DFT results

Crystal; Symmetry; System; Method; WF [eV]
W3Mo2Ni; No. 38; (010)-oriented surface, 8.1 Å thick film; r2SCAN meta-GGA; 4.1